Computed values

product complex of the gas-phase abstraction Mo((CH3)3CN)2Cl2 + CH3 → Mo((CH3)3CN)2Cl + CH3Cl, multiplicity = 2 by ωB97X-D3(BJ) → entropy relative to the separated reactants at 298 K and 1 bar -118.2 J/(mol K), overall charge on the first reactant's atoms by Hirshfeld (stockholder) partitioning -0.15 e, Nα − Nβ on the first reactant fragment 0.98
the reactant complex of the gas-phase abstraction Cu(P(CH3)3)(acac) + OH → Cu(CH3C(O)CHC(CH2)O)(P(CH3)3) + H2O, doublet; acac: acetylacetonate by ωB97X-D3(BJ) → entropy relative to the separated reactants at 298 K and 1 bar -155.6 J/(mol K), length of the extra copper-oxygen bond connecting the two reaction partners 1.87 angstrom, Mayer bond order of the additional Cu–O bond between the two reactants 0.84, overall charge on the first reactant's atoms by Hirshfeld (stockholder) partitioning 0.39 e, Nα − Nβ on the first reactant fragment 0.86
the product complex of the gas-phase ligand exchange SiHBr3 + AlH3 → SiH2Br2 + AlH2Br, singlet by ωB97X-D3(BJ) → entropy relative to the separated reactants at 298 K and 1 bar -130.3 J/(mol K), length of the extra bromine-aluminum bond connecting the two reaction partners 2.63 angstrom, Mayer bond order of the additional Br–Al bond between the two reactants 0.38, overall charge on the first reactant's atoms by Hirshfeld (stockholder) partitioning 0.04 e
entrance-channel complex of the gas-phase Ga(C₂H₅)₃ + Cl → Ga(C₂H₄)(C₂H₅)₂ + HCl abstraction, multiplicity = 2 by ωB97X-D3(BJ) → entropy relative to the separated reactants at 298 K and 1 bar -109.8 J/(mol K), length of the extra gallium-chlorine bond connecting the two reaction partners 2.20 angstrom, Mayer bond order of the additional Ga–Cl bond between the two reactants 0.98, overall charge on the first reactant's atoms by Hirshfeld (stockholder) partitioning 0.29 e, Nα − Nβ on the first reactant fragment 0.97
reactant adduct in the vapor-phase ligand-exchange step MoH₂Cl₃ + AlH₃ → MoH₃Cl₂ + AlH₂Cl, multiplicity = 2 by ωB97X-D3(BJ) → entropy relative to the separated reactants at 298 K and 1 bar -161.5 J/(mol K), length of the extra molybdenum-aluminum bond connecting the two reaction partners 2.71 angstrom, Mayer bond order of the additional Mo–Al bond between the two reactants 0.54, length of the extra hydrogen-aluminum bond connecting the two reaction partners 1.71 angstrom, Mayer bond order of the additional H–Al bond between the two reactants 0.46, overall charge on the first reactant's atoms by Hirshfeld (stockholder) partitioning -0.03 e
reactant complex (RC) of the protolysis Ta(CH₃)₃(NH₂)Cl(g) + NH₃(g) → Ta(CH₃)₃(NH₂)₂(g) + HCl(g), S = 0 by ωB97X-D3(BJ) → entropy relative to the separated reactants at 298 K and 1 bar -178.8 J/(mol K), overall charge on the first reactant's atoms by Hirshfeld (stockholder) partitioning -0.27 e
reactant complex of the gas-phase ligand exchange Ir(CH2CHCHCH2)Cp + AlCl3 → Ir(CH2CHCHCH2)Cl + AlCpCl2, S = 0 by ωB97X-D3(BJ) → entropy relative to the separated reactants at 298 K and 1 bar -185.5 J/(mol K), length of the extra iridium-aluminum bond connecting the two reaction partners 2.56 angstrom, Mayer bond order of the additional Ir–Al bond between the two reactants 0.50, overall charge on the first reactant's atoms by Hirshfeld (stockholder) partitioning 0.49 e
product complex of the vapor-phase ligand redistribution MoO₂Cl₂ + Ga(CH₃)₃ → MoO₂(CH₃)Cl + Ga(CH₃)₂Cl, S = 0 by ωB97X-D3(BJ) → entropy relative to the separated reactants at 298 K and 1 bar -171.8 J/(mol K), length of the extra oxygen-gallium bond connecting the two reaction partners 2.05 angstrom, Mayer bond order of the additional O–Ga bond between the two reactants 0.38, overall charge on the first reactant's atoms by Hirshfeld (stockholder) partitioning -0.12 e
reactant complex of the gas-phase ligand exchange Ti(N(CH3)2)4 + Al(CH3)2Cl → Ti(N(CH3)2)3Cl + Al(N(CH3)2)(CH3)2, S = 0 by ωB97X-D3(BJ) → entropy relative to the separated reactants at 298 K and 1 bar -230.2 J/(mol K), overall charge on the first reactant's atoms by Hirshfeld (stockholder) partitioning 0.32 e
product complex of the gas-phase abstraction Ru(acac)3 + OH → Ru(CH3C(O)CHC(CH2)O)(acac)2 + H2O, triplet; acac: acetylacetonate by ωB97X-D3(BJ) → entropy relative to the separated reactants at 298 K and 1 bar -130.9 J/(mol K), overall charge on the first reactant's atoms by Hirshfeld (stockholder) partitioning 0.20 e, Nα − Nβ on the first reactant fragment 2.00
the product complex of the gas-phase protolysis Sb(N(CH3)2)3 + HCl → Sb(N(CH3)2)2Cl + HN(CH3)2, singlet by ωB97X-D3(BJ) → entropy relative to the separated reactants at 298 K and 1 bar -127.9 J/(mol K), overall charge on the first reactant's atoms by Hirshfeld (stockholder) partitioning 0.12 e
product complex formed when RhF₆ is protonolyzed by (CH₃)₂NNH₂ in the gas phase to Rh(CH₃N(CH₃)NH)F₅ and HF, on the quartet potential energy surface by ωB97X-D3(BJ) → entropy relative to the separated reactants at 298 K and 1 bar -127.7 J/(mol K), length of the extra fluorine-hydrogen bond connecting the two reaction partners 1.52 angstrom, Mayer bond order of the additional F–H bond between the two reactants 0.13, overall charge on the first reactant's atoms by Hirshfeld (stockholder) partitioning -0.57 e, Nα − Nβ on the first reactant fragment 2.24